First-principles data

SevenNet-0 (machine-learned potential) gives GaB3As2Sb2 (space group P3m1) (remark: without LO-TO splitting) a highest phonon wavenumber at q = 0 (without LO–TO splitting) of 603 cm⁻¹.

r²SCAN predicts that monoclinic Al3 Ga1 O6 (space group Cm, No. 8) (under biaxial strain of -4.5% in the (010) plane, other dimensions fixed) (remark: without LO-TO splitting) has a highest phonon wavenumber at q = 0 (without LO–TO splitting) of 927 cm⁻¹.